Computed values

rev-vdW-DF2 predicts that an ordered monolayer of the carboxylic acid C5H10O2 (R-COOH → RCOO* + H*, R = butyl, H* on a surface anion) on clean rutile SnO₂(110) (3.11 molecules per nm², 2 per cell) (remark: this kind of calculation missed its lab check; sensitive to the slab's thickness; such changes were mostly too negative) has a Φ_coated − Φ_uncoated (step in E_vac at zero band bending) of -1.77 eV.